Computed values

Crystal & Space group & Case & Functional & Remark & E_form [eV] \\
\hline
HgMgS2 & No. 26 & neutral V_Mg defect, 32-atom supercell, referenced to the pure elements & r2SCAN meta-GGA & - & 6.16 \\
Sn3P4 & No. 166 & neutral P_Sn defect (3-fold site), tin-rich, 28 atoms/cell & PET-OMAD-S (machine-learned potential) & - & 0.61 \\
AlZn3 & No. 123 & neutral V_Zn defect (next to 4 Al and 8 Zn), aluminum-rich, 32 atoms/cell & r2SCAN meta-GGA & doubtful & 0.34 \\
AuTiZr2 & No. 123 & neutral Zr_Ti defect, 32-atom supercell, referenced to the pure elements & SG4 & doubtful: it includes the strain energy of another functional's geometry & -0.12 \\